## GaBN2 (space group Amm2)
rev-vdW-DF2 results
largest normal-mode wavenumber at the simulation cell's Brillouin-zone center: 1353 cm-1

## iridium dioxide (space group P4_2/mnm)
PBEsol results
bulk modulus B: 300 GPa

## Ir2CoNi (space group I-4m2), (100) face, slab thickness = 5.4 Å
PBEsol+DMFT results
largest persistent d-electron local moment in the paramagnet: 1.136 Bohr magnetons
highest instantaneous on-site magnetic moment of the d electrons: 1.742 Bohr magnetons
quasiparticle mass renormalization: 1.880

## ruthenium diboride (space group Pmmn), (100) face, slab thickness = 4.3 Å
WC results
remark: doubtful: it includes the strain energy of another functional's geometry
surface formation energy: 3.02 J m-2

## Si15C (space group Cmm2), neutral Cu at an interstitial site, periodic cell with 32 atoms
HSE06 results
theoretical maximum bandgap in the neighbourhood of the Fermi energy: 0.398 eV
theoretical HOMO-LUMO gap: 0.000 eV

## NbIr3 (space group P63/mmc)
MACE-MPA-0 (machine-learned potential) results
GH: 170.6 GPa
Hill Young's modulus EH: 441.6 GPa
elastic stiffness coefficient c11: 638.1 GPa
elastic stiffness coefficient c12: 249.8 GPa
elastic stiffness coefficient c13: 209.6 GPa
elastic stiffness coefficient c33: 610.7 GPa

## CaAuAl (space group P4/nmm), (100) face, slab thickness = 19.3 Å
r²SCAN results
density of electronic states g(E) within roughly 0.2 eV on either side of the Fermi level: 0.474 states/eV per atom

## PbCd3Se4 (space group Pm), Se-site As (site 1 of 4), 6.25% As-doped
N12 results
remark: doubtful: the moment doesn't fit the electron count, so bands are partly filled on this k-mesh
total magnetization of the cell: 0.558 Bohr magnetons
highest spin moment of any atom: 0.059 Bohr magnetons

## Cd5ZnS2Te4 (space group P1), Sb substituting for Te (site 3 of 4), 1 in 8
SCAN+rVV10 results
remark: doubtful: it includes the strain energy of another functional's geometry
substitution energy E_sub: 1.51 eV

## Au4Ag4Sn (space group I4/mmm)
r²SCAN results
theoretical electronic band gap: 0.00 eV

## VW8 (space group I4/mmm)
r²SCAN results
lattice parameter a: 9.446 Å
cell parameter along the c axis: 3.152 Å
ρ: 17.97 g cm⁻³
nearest-neighbor distance averaged over all atoms: 2.716 Å
minimum interatomic distance: 2.712 Å

## EuFCl (space group P4/nmm), (100) face, slab thickness = 6.0 Å
PET-OMat-S (machine-learned potential) results
surface formation energy: 0.43 J m-2

## Y4ScSb5, (100) film, about 14 Å thick ({310} on the underlying cubic axes), with Lu for the outermost Y
r²SCAN results
density of electronic states g(E) within roughly 0.2 eV on either side of the Fermi level: 0.118 states/eV per atom

## ScAgTe2O8 (space group Cmmm), (010) face, slab thickness = 7.1 Å
PBEsol results
surface formation energy: 0.24 J m-2

## germanium(IV) sulfide (space group P4_2/nmc), Ge-site Ta, sublattice concentration 1/8
TASK results
remark: doubtful
total magnetization of the cell: 0.102 Bohr magnetons
highest spin moment of any atom: 0.070 Bohr magnetons

## Rb2PtH6 (space group Fm-3m), (110) surface, 11.9 Å film
sX-LDA results
remark: doubtful: it includes the strain energy of another functional's geometry
surface formation energy: 0.23 J m-2

## L12 TiPd3
r²SCAN results
density of electronic states g(E) within roughly 0.4 eV on either side of the Fermi level: 0.792 states/eV per atom

## TbAl3B4O12 (space group R32)
PBEsol results
highest spin moment of any atom: 5.814 Bohr magnetons

## AlIn8As9 (space group Cm), pair in the close arrangement
r²SCAN results
theoretical maximum bandgap in the neighbourhood of the Fermi energy: 0.382 eV
theoretical HOMO-LUMO gap: 0.382 eV

## Sc2FeAg (space group P4/mmm), (110) face, slab thickness = 4.4 Å
rMS-RPBEl results
remark: doubtful
workfunction: 2.84 eV

## FrMnSb (space group P4/nmm), neutral Sb vacancy, 24-atom cell, from the pure elements
PBEsol results
defect formation energy: 3.21 eV

## Pd2Ni3 (space group Pm)
MACE-MPA-0 (machine-learned potential) results
bulk modulus B: 181 GPa

## Ti2CuNiAl10 (space group Pm)
SevenNet-0 (machine-learned potential) results
shear sound speed (polycrystalline): 2.221 km s⁻¹
Debye temperature from elastic wave velocities: 298.5 K

## Cu2SiSe3 (space group Cc), (010) surface, 11.6 Å film
PBEsol results
ionization potential: 5.12 eV

## Mo2VO6 (space group P42/mnm)
HSE06 results
remark: doubtful: it includes the strain energy of another functional's geometry
formation enthalpy: -2.09 eV/atom

## SrMgAu2Ga2 (space group P-3m1), (10-10) face, slab thickness = 7.7 Å
LDA results
remark: doubtful
density of electronic states g(E) within roughly 0.2 eV on either side of the Fermi level: 0.562 states/eV per atom

## Ba6HfO8 (space group Fm-3m), Ba-site Ca, sublattice concentration 1/12
PET-OMat-S (machine-learned potential) results
substitution energy E_sub: -0.39 eV

## MgZr5ScSn (space group Amm2)
r²SCAN results
density of electronic states g(E) within roughly 0.4 eV on either side of the Fermi level: 0.968 states/eV per atom
GH: 43.42 GPa
Hill Young's modulus EH: 111.8 GPa
enthalpy of mixing ΔH_mix from the P-6m2 end members MgZr6Sn and MgSc6Sn: 14.28 meV atom⁻¹
polycrystalline Poisson's ratio ν (Hill average): 0.288
aggregate compressional wave velocity VP: 4.952 km s⁻¹

## In6GaBi2, (001)-oriented film, ca. 8 Å thick, in the ordered crystal's own setting
PBEsol results
lattice parameter a: 5.440 Å
lattice parameter b: 11.06 Å
nearest-neighbor distance averaged over all atoms: 3.093 Å
geometric thickness (center to center of the outermost atoms): 5.257 Å

## CaAuAs, (11-20)-oriented film, ca. 11 Å thick, in the ordered crystal's own setting
rev-vdW-DF2 results
remark: doubtful
workfunction: 4.04 eV

## La3IrNi2Zn3 (space group P-62m), (10-10) surface, 18.5 Å film
r²SCAN results
workfunction: 2.62 eV

## HfCo6Ga5 (space group Cmmm), (010) surface, 6.1 Å film
r²SCAN results
remark: doubtful
density of electronic states g(E) within roughly 0.2 eV on either side of the Fermi level: 0.387 states/eV per atom
DOS spin polarization near EF: -26.24 %
highest spin moment of any atom: 1.622 Bohr magnetons